First-principles data

- zinc-blende ZnS(110), with one H2S for each top Zn, a third of them split into SH and H, band of the S-H stretch of weakly hydrogen-bonded SH2 bonded to Zn (the 4th highest in wavenumber of 4 such; one mode per cell), 1.2 nm² cell: r2SCAN+rVV10 (remark: rough for a hydrogen-bonded group) anharmonic wavenumber estimated from a Morse potential 2123 1/cm
- hydroxylated m-HfO2(-111) surface (OH coverage: 2.3 nm⁻² terminal, 2.3 nm⁻² bridging), band of the O-H stretch of hydrogen-bonded OH bonded to two Hf (one mode per cell) at the reacting site before the step O-H* + AlEt3 → O-AlEt2* + C2H6, cell area 1.3 nm²: r2SCAN+rVV10 (remark: such values missed their lab check in r2SCAN+rVV10; rough for a hydrogen-bonded group) anharmonic wavenumber estimated from a Morse potential 2816 1/cm
- β-Si3N4(10-10) surface terminated with 4.5 NH2 and 4.5 NH per nm², band of the free N-H stretch of hydrogen-bonded NH2 bonded to Hf and Si (one mode per cell) at the reacting site after the step N-H* + HfCl4 → N-HfCl3* + HCl, cell area 1.3 nm²: r2SCAN+rVV10 (remark: such values missed their lab check in r2SCAN+rVV10; the product may have lower forms; rough for a hydrogen-bonded group) anharmonic wavenumber estimated from a Morse potential 3315 1/cm
- α-cristobalite SiO2(101) with a single-silanol density of 4.9 nm⁻², band of the O-H stretch of weakly hydrogen-bonded OH bonded to Si (the higher in wavenumber of 2 such; 2 modes per cell) at the reacting site before the step O-H* + Hf(MeCp)2Me(OMe) → O-Hf(MeCp)Me(OMe)* + MeCpH, cell area 1.6 nm²: r2SCAN+rVV10 (remark: such values missed their lab check in r2SCAN+rVV10; rough for a hydrogen-bonded group) anharmonic wavenumber estimated from a Morse potential 3582 1/cm